First-principles data

| Compound | Space group | Method | Voigt–Reuss–Hill shear modulus [GPa] | E_VRH [GPa] | Highest phonon frequency at q = 0 for the cell used in the calculation [cm-1] | Mixing energy relative to InAlO₃ and GaAlO₃ in the R32 structure [meV/atom] | Voigt-Reuss-Hill Poisson ratio ν_VRH | Longitudinal acoustic velocity (polycrystalline average) [km s⁻¹] |
|---|---|---|---|---|---|---|---|---|
| rhombohedral ordered In₀.₅Ga₀.₅AlO₃ | No. 146 | r2SCAN meta-GGA | 108.7 | 280.6 | 704.6 | 4.482 | 0.290 | 8.040 |